Calculated properties

[HSE06] LiCeCuS3 (space group P21/m, monoclinic): calculated min. direct gap = 1.18 eV, calculated SOC-corrected band gap = 1.01 eV
[HSE06] strontium monofluorophosphate (space group P21/c, monoclinic): calculated min. direct gap = 7.56 eV, calculated SOC-corrected band gap = 7.43 eV
[HSE06] Na3CrO4 (space group P21, monoclinic): calculated min. direct gap = 2.51 eV
[HSE06] (O2)Zn2F5 (space group Cmmm, orthorhombic): calculated min. direct gap = 0.69 eV
[HSE06] NaHg2O2I (space group P6222, hexagonal): calculated min. direct gap = 2.74 eV, calculated SOC-corrected band gap = 2.32 eV, calculated direct gap Eg,dir with spin-orbit coupling included = 2.63 eV
[r²SCAN+rVV10] Ag2MnGeTe4 (space group Pmn21, orthorhombic): calculated min. direct gap = 0.49 eV, calculated SOC-corrected band gap = 0.39 eV
[HSE06] C12H7N2O7Pr (space group Cc) (remark: 4f levels left out): calculated min. direct gap = 3.04 eV
[HSE06] C20H17NO8S2 (space group P1): calculated min. direct gap = 3.68 eV, calculated SOC-corrected band gap = 3.64 eV